We ran RPBE on r²SCAN+rVV10 geometries on a short-circuited Ti(0001)/ZrO<sub>2</sub>(001)/Ti(0001) capacitor with a polar Pca2_1 film (film thickness: 8 cation planes, electrodes: hcp Ti strained to the film, interfaces: abrupt, single domain, P reference: cubic fluorite) (remark: the same calculation in HSE06 missed its lab check; the film became distorted at an interface) and found that its electron barrier (interface that the polarization points away from) is 0.68 eV and its electron barrier (interface that the polarization points toward) is 0.37 eV.
When an aluminum atom occupying a silicon lattice site paired with a carbon self-interstitial (Al<sub>Si</sub>–C<sub>i</sub>) in 4H-silicon carbide (most stable geometry for each charge state) is calculated with DFT-HSE06 (remark: not checked against measurements), the relaxation volume (charge -1, Fermi level at the valence band top) is 14.2 Å³, the relaxation volume (charge -1, Fermi level at the conduction band bottom) is 13.8 Å³, the slope of the formation energy with tensile biaxial strain in the (001) plane (charge -1, Fermi level at the valence band top) is -383 meV/%, the slope of the formation energy with tensile strain under uniaxial stress along [100] (charge -1, Fermi level at the valence band top, minimum over orientations) is -251 meV/% and the slope of the formation energy with tensile strain under uniaxial stress along [100] (charge -1, Fermi level at the valence band top, maximum over orientations) is -101 meV/%.
When an N vacancy near the interface of Si2N2O on Si(001) (0.2 Å into the Si from interface 1, at a site bonded to 3 Si) is calculated with DFT-HSE06 (remark: one site in one model; this method missed its lab check; includes rebonding), the vertical level above valence band of Si (charge 0 to -1) is 1.24 eV, the relaxation energy after the vertical transition (charge 0 to -1) is 0.48 eV, the vertical level above valence band of Si (charge -1 to 0) is 0.28 eV, the relaxation energy after the vertical transition (charge -1 to 0) is 0.48 eV and the mass-weighted displacement ΔQ between the charge states (0/-1) is 3.5 amu^½ Å.
When antimony diffusion via vacancies in RuAl (ruthenium aluminide) (space group Pm-3m) (starting from an Sb_Ru–V_Ru pair, whose minimum-energy arrangement puts Sb on the Al sublattice) is calculated with DFT-r2SCAN (remark: not checked against measurements; an upper bound; activation energies built on it missed their lab check), the migration barrier (in all three dimensions) is 2.82 eV and the top of the highest hop in which the guest moves (above the lowest guest-vacancy pair) is 1.97 eV.
We ran LAK on r²SCAN geometries on Si<sub>3</sub>Ge in the P-4m2 structure with 6.25% substitution of Ge by V (7.5×10²⁰ cm⁻³) (non-SOC calculation, ordered alloy host at its undoped r2SCAN lattice constants, periodic neutral impurity array) (remark: not checked against measurements) and found that its theoretical mean energy of the majority-spin impurity band in the gap (above the valence band edge) is 0.54 eV, its theoretical bottom of the majority-spin impurity band in the gap (above the valence band edge) is 0.39 eV, its theoretical top of the majority-spin impurity band in the gap (above the valence band edge) is 0.63 eV, its filling of the majority-spin impurity band in the gap is 0.0 %, its share on V of the majority-spin impurity band in the gap is 83 % and its share on V's neighbors of the majority-spin impurity band in the gap is 3 %.
We ran r²SCAN+rVV10 on a polar o-phase (Pca21) Hf<sub>0.5</sub>Zr<sub>0.5</sub>O<sub>2</sub> (100) film with 6 layers of metal ions and vacuum on both sides (c as polar axis, alternating Hf and Zr planes, 1×2 cell, no passivation, 2 Ga for Hf with 1 O vacancy per cell of 51 Å², dopants in the top cation layer at the face lower in vacuum level before doping) (remark: not checked against measurements; the doped film is only metastable) and found that its mean effective coordination number of Ga is 4.25, its mean bond length of Ga is 1.893 Å, its mean Bader charge of Ga is 1.90 e, its shortest distance from Ga to Ga is 3.62 Å, its shortest distance from Ga to O vacancy is 2.53 Å and its mean change in the bond vectors far from the dopants is 0.01 Å.
When an ordered monolayer of the phosphonic acid C11H25O4P (R-PO(OH)2 → RPO3H* + H*, R = 11-hydroxyundecyl, H* on a surface anion) on bare rutile TiO<sub>2</sub>(110) (surface density 3.49 molecules per nm², 2 in each cell) is calculated with optB88-vdW on rev-vdW-DF2 geometries (remark: this kind of calculation missed its lab check; sensitive to the slab's thickness; such changes were mostly too negative; protons moved, so the layer isn't quite the equation's product), the change in work function on coating (the step in the vacuum level, with no band bending) is -1.62 eV.
When the band of the bend of OH bonded to Hf (one mode per cell) at the reacting site after the step Hf-O-H* + Ti(OMe)4 → Hf-O-Ti(OMe)3* + MeOH (earlier: HfCl4 binds at O-H and loses Cl as HCl, then H2O replaces the grafted group's Cl with OH, releasing HCl (three times)) on (101) surface of α-cristobalite SiO<sub>2</sub> with 4.9 Q³ silanols/nm² (lateral cell size 1.6 nm²) is calculated with rev-vdW-DF2 (remark: such values missed their lab check in r2SCAN+rVV10; the product may have lower forms; less sure, as it couples to atoms that were held), the harmonic wavenumber is 393 cm-1.
We ran r²SCAN+rVV10//rev-vdW-DF2 on the reaction MoO2Br2* → MoOBr2* + O* on Si-terminated tetragonal MoSi2(112) precovered with 19.4 Mo per nm² (1.24 nm² cell) (remark: the same calculation in rev-vdW-DF2 missed its lab check on clean surfaces' barriers; the barrier may be far too high, as the path may not begin at the reactant's lowest pose) and found that its energy of the transition state relative to the gas-phase reactant is -7.17 eV.
We ran r²SCAN with semicore states on a Ga atom (bonded to 4 O at 1.81 to 1.87 Å) (the 2nd highest in coupling of 3 such) in amorphous mixed oxide of indium, gallium and zinc in the atomic proportions 2:3:1 (non-defective cell, melt-quench realization 7) (remark: such values missed their lab check; a learned potential made the glass) and found that its quadrupole coupling C_Q of ⁷¹Ga is -6.8 MHz.
We ran r²SCAN molecular dynamics on the recoil ejection of Ti from the surface of TiN(100) with 3 F substituted for each N at 1.4 per nm², from the bare surface (kick along the outward normal to Ti, 4 Ti-N and 1 Ti-F bonds to the surface, 2.04 Å below the highest atom, 0.71 nm² cell at 0 K, one trajectory at 9.235 eV recoil) and found that its force pulling the Ti back (at 8.86 fs) is 3.14 eV/Å, its force pulling the Ti back (at 18.52 fs) is 2.65 eV/Å, its force pulling the Ti back (at 27.3 fs) is 3.40 eV/Å, its force pulling the Ti back (at 39.45 fs) is 2.96 eV/Å, its force pulling the Ti back (at 54.19 fs) is 1.83 eV/Å and its force pulling the Ti back (at 68.17 fs) is 1.00 eV/Å.
When an intermediate in the gas-phase ligand-exchange reaction WH<sub>3</sub>F<sub>3</sub> + BH<sub>3</sub> → WH<sub>4</sub>F<sub>2</sub> + BH<sub>2</sub>F (singlet state, old and new bonds both present) is calculated with PBE0-D3(BJ)//ωB97X-D3(BJ) (remark: not checked against measurements), the enthalpy at 298 K relative to the separated reactants is -109.3 kJ/mol.
We ran r²SCAN+rVV10 on a single P adatom on clean GaN(10-10) (remark: this method missed its lab check on barriers; the search for paths was incomplete; a saddle lies slightly off the traced path; a lower route may have been missed; may depend on the cell and k-mesh) and found that its hopping diffusion barrier in the easiest direction is 1.598 eV.
We ran rev-vdW-DF2 on HMe-amd adsorbed on Al/Cu-terminated θ-CuAl2(101) (HMe-amd: N,N'-dimethylacetamidine) and found that its zero-point energy change on adsorption is 0.06 eV, its net Bader charge on the adsorbate is -0.15 e, its work function change on adsorption (one adsorbate per 1.41 nm²) is -1.24 eV and its highest harmonic wavenumber of the adsorbate is 3281 cm-1.
We ran harmonic transition-state theory on optB88-vdW//rev-vdW-DF2 on the reaction AlH3(N(CH3)3)* → AlH3* + N(CH3)3* on Al/Ir-terminated IrAl(110) precovered with 3.9 Al per nm² (simulation cell of 1.02 nm² in the surface plane) (remark: the same calculation in rev-vdW-DF2 missed its lab check on clean surfaces' barriers; the surface itself rearranges; the barrier may be far too high, as the path may not begin at the reactant's lowest pose; only an estimate, as no saddle converged; may be too fast, as any rise to the separated fragments isn't counted) and found that its log10 of the forward rate constant in s⁻¹ (200 °C) is 6.1, its log10 of the forward rate constant in s⁻¹ (300 °C) is 7.6 and its log10 of the forward rate constant in s⁻¹ (400 °C) is 8.6.
We ran HSE06 ΔSCF on HSE06+D3(BJ) geometries on an O atom (bonded to 3 Hf at 2.14 to 2.23 Å; 5.1 Å from the defect's centre; 2.8 Å into the amorphous HfO2 from the interface) at interstitial H (charge -1; 1.2 Å into the amorphous HfO2 from the interface) in a stack of a-HfO<sub>2</sub> on monolayer WSe<sub>2</sub> (remark: atoms' shifts narrowly missed their lab check; one small model of the interface) and found that its core-level O 1s binding-energy shift (relative to the same atom without the defect) is -0.24 eV.
When the reaction Cl(g) → Cl(surface) on initially clean Au(111) after adsorption of 3.4 Cl atoms per nm² (lateral cell area of 0.87 nm²) is calculated with rev-vdW-DF2//r²SCAN+rVV10 (remark: r2SCAN+rVV10 missed its lab check), the mean reaction energy (from zero up to this coverage) is -2.44 eV.
When a barium atom occupying a hafnium lattice site paired with a tantalum atom occupying a hafnium lattice site (Ba<sub>Hf</sub>–Ta<sub>Hf</sub>) in monoclinic hafnium oxide (charge 0, spin 1/2, about C1 symmetry, nucleus: Hf with 7 O at 1.97 to 2.45 Å, 2.27 Å from the atom with the most spin) is calculated with r²SCAN on HSE06 geometries (remark: this charge is never the stable one; the isotropic part lacks core polarization), the isotropic ¹⁷⁷Hf hyperfine coupling a is -19.8 MHz and the axial ¹⁷⁷Hf hyperfine coupling b (A∥ = a + 2b) is -0.54 MHz.
When a molybdenum atom occupying an antimony lattice site (Mo<sub>Sb</sub>) in orthorhombic antimony selenide (4c Wyckoff site, 5 Se neighbors, mean distance 2.84 Å) is calculated with DD-RSH-CAM (remark: this charge state isn't settled), the distance from the Mo atom to its nearest neighbour, Se (charge +3) is 2.25 Å, the displacement of the Mo atom from the lattice site (charge +3) is 0.71 Å, the distance from the Mo atom to its nearest neighbour, Se (charge +2) is 2.26 Å, the displacement of the Mo atom from the lattice site (charge +2) is 0.75 Å, the distance from the Mo atom to its nearest neighbour, Se (charge 0) is 2.49 Å and the displacement of the Mo atom from the lattice site (charge 0) is 0.24 Å.
We ran DFT-r2SCAN on an O atom (bonded to 4 Zn; 2.81 Å from the defect) at an O vacancy with one H 3.2 Å away (charge -1; as H on metal; the missing O was bonded to 4 Zn; the metals nearest to the vacant site are Zn at 1.5 Å, Zn at 1.6 Å, Zn at 2.0 Å, Zn at 2.7 Å and Zn at 3.2 Å) in amorphous In-Zn mixed oxide with a molar In-to-Zn ratio of 1:3 (remark: not checked against measurements; a learned potential made the glass; it may ionize in a larger cell; metals trap two of the electrons, and in HSE06 such forms are almost never as stable as charge +1; without the cell's charged background, about 0.2 eV higher per unit of positive charge; with the core hole its sign may differ) and found that its initial-state O 1s binding-energy shift (relative to its element's mean in the defect-free film) is 0.13 eV and its initial-state O 1s binding-energy shift (relative to the same atom without the defect) is -0.10 eV.
We ran harmonic transition-state theory on rev-vdW-DF2 on CH<sub>3</sub>CH<sub>2</sub>I(ads) → CH<sub>3</sub>CHI(ads) + H(ads) on acetylacetonate-covered Rh(111) (1.9 ligands/nm²) (1.57 nm² cell, acac: acetylacetonate) (remark: this method missed its lab check on clean surfaces' barriers) and found that its log10 of the forward rate constant in s⁻¹ (200 °C) is 5.5, its log10 of the forward rate constant in s⁻¹ (300 °C) is 6.7, its log10 of the forward rate constant in s⁻¹ (400 °C) is 7.5 and its log10 of the backward rate constant in s⁻¹ (300 °C, per site at unit coverages) is 6.9.
We ran optB86b-vdW on r²SCAN geometries on gold diffusion via vacancies in VN (vanadium nitride) (space group P-6m2) (replacing vanadium, with a vanadium-site vacancy as its partner) (remark: not checked against measurements; a structure wasn't relaxed in its final electronic state) and found that its solute-vacancy binding energy (positive if they attract) is 0.78 eV.
When an added Mg atom in Al1 N2 Ti1 (space group I4<sub>1</sub>/amd) (ordered alloy, kick-out configuration on the Al site) is calculated with DFT-r2SCAN, the Bader charge of Mg is 1.72 e, the magnetic moment of Mg is 0 μB, the relaxation volume is 22.9 Å³ and the shortest Mg-N distance is 2.08 Å.
We ran r²SCAN with semicore states on a Ga atom (bonded to 5 O at 1.87 to 2.04 Å) in amorphous Ga-Zn oxide (Ga:Zn = 1:2) (defect-free, quenched sample 4) (remark: such values missed their lab check; a learned potential made the glass) and found that its quadrupole coupling C_Q of ⁷¹Ga is -7.9 MHz.
We ran r²SCAN+rVV10 on rescaled rev-vdW-DF2 geometries on a layer of atomic N on the Si/Ti-terminated C54-TiSi2(131) surface (axes a < b < c, 5.4 N atoms/nm²) (remark: the same calculation in rev-vdW-DF2 missed its lab check on pure metals) and found that its mean adsorption energy per N atom (N taken from gaseous NH3 minus 3/2 H2, negative if exothermic) is -0.41 eV.
When the reaction In-O + H2S → In-SH + H-O of one molecule with one In-O bond in amorphous In2O3 (at one 2.1 Å bond picked as typical, with the attacked In bonded to 5 O, and the leaving O to 4 In at angles of 99°, 106° and 126° to the bond) is calculated with rev-vdW-DF2 on r²SCAN+rVV10 geometries (remark: not checked against measurements; a learned potential made the glass; other bonds change too; the search is unsure in glasses with a metal; includes a lasting rearrangement of the glass), the energy of the molecule beside the bond before it reacts (relative to the free gas and the empty glass) is 3.88 eV.
When an O atom (bonded to 2 In and 2 Zn; 3.80 Å from the defect) at an O vacancy (charge +2; the missing O was bonded to 2 In and 2 Zn; nearest metals Zn at 2.1 Å, In at 2.3 Å, In at 2.3 Å, Zn at 2.4 Å and Zn at 3.5 Å) in amorphous In-Ga-Zn oxide (In:Ga:Zn = 2:1:3) is calculated with HSE06 on r²SCAN geometries (remark: such values missed their lab check; a learned potential made the glass), the quadrupole coupling C_Q of ¹⁷O is -4.08 MHz.
We ran HSE06-D3(BJ)//r²SCAN+rVV10 on the reaction C2H5* + H* → C2H6(g) (recombinative desorption) at two top atoms that face each other across a trough (Al-C2H5 and As-H) on otherwise adsorbate-free AlAs(110) surface (1.36 nm² slab cell) (remark: not checked against measurements) and found that its reaction energy (to the separated products) is -0.36 eV, its reaction energy (to the adsorbed products, before desorption) is -0.72 eV and its desorption energy of the gaseous product is 0.36 eV.
We ran RPBE//rev-vdW-DF2 on the elementary step C<sub>2</sub>H<sub>6</sub>_ad → 2 CH<sub>3</sub>_ad on Al-terminated NiAl(100) (remark: not checked against measurements) and found that its reaction energy (each species adsorbed separately) is -0.79 eV.
We ran r²SCAN+rVV10//rev-vdW-DF2 on the elementary step Co(CO)<sub>3</sub>(NO)* → Co(CO)<sub>3</sub>* + NO* over the Si termination of CoSi<sub>2</sub>(111) in the presence of preadsorbed cobalt (5.4 atoms/nm²) (simulation cell of 1.12 nm² in the surface plane) (remark: the same calculation in rev-vdW-DF2 missed its lab check on clean surfaces' barriers; may include the slab's own magnetism; an adsorbed state may be short-lived; it may split as it lands) and found that its activation barrier from the adsorbed reactant is 0.66 eV.
We ran LC-ωPBE-D3(BJ)/SMD//B3LYP-D4 on the oxidation of the In–As bond in In(OH)<sub>2</sub>(H<sub>2</sub>O)-AsH<sub>2</sub> (a cluster model of InAs) by aqueous H<sub>2</sub>O<sub>2</sub> in the presence of H<sub>3</sub>O⁺ (1 mol dm⁻³ preassociated etchant, 3 further water molecules treated explicitly, oxidation in more than one elementary step) (remark: this method missed its lab check; the vibrations don't confirm a saddle; includes the metal's uptake of water; the metal may hold too few waters) and found that its Gibbs energy of the third transition state relative to the separated reactants (In-As breaks, 25 °C) is -312.9 kJ/mol.
When a Ge dangling bond backed by two Si and one Ge near the interface of SiO<sub>2</sub> on relaxed Si<sub>0.75</sub>Ge<sub>0.25</sub>(001) (0.9 Å into the Si0.75Ge0.25 from interface 1, total charge 0, reaction: Ge• + H2 → Ge-H + H) is calculated with r²SCAN+rVV10 (remark: one path at one site in one model; an end point may not be fully relaxed; the same calculation in HSE06 missed its lab check), the reaction energy from separated reactants to separated products is 1.33 eV.